[r2SCAN meta-GGA] underdense amorphous InGaZnO4 of density 5.53 g/cm³, O atom (bonded to 1 In and 3 Zn; to 2 In and 2 Zn without the defect; 2.71 Å from the defect) at interstitial H (charge +1; as a hydroxyl; nearest metals Zn at 2.3 Å, Ga at 2.4 Å, Zn at 2.8 Å, Zn at 2.9 Å and Zn at 3.1 Å) (remark: such values missed their lab check; a learned potential made the glass; the sign means little, as η is near 1): ¹⁷O quadrupolar coupling constant C_Q = 3.07 MHz, electric-field-gradient (EFG) asymmetry η = 0.95